NH₂ on Cp-precovered Mo(110) (1.7 Cp/nm²), lateral cell area: 1.75 nm²; optB88-vdW//rev-vdW-DF2 (remark: the same calculation in rev-vdW-DF2 missed its lab check on clean surfaces); reaction energy of formation from gaseous NH₃ and gaseous H₂: -1.18 eV
nitrogen incorporated in place of oxygen in a low-density amorphous InGaZnO₄ network (mass density 5.24 g/cm³), for E_F at the conduction band minimum and ½N₂ and ½O₂ reservoirs, at the oxygen site formerly bound to gallium at 1.80 and 1.87 Å and zinc at 1.95 Å; hybrid DFT (HSE06) (remark: a learned potential made the glass; not checked against measurements, and a related check on crystals missed; a single hole may be bound too weakly; one site in one model); defect formation energy, q = 0: 4.62 eV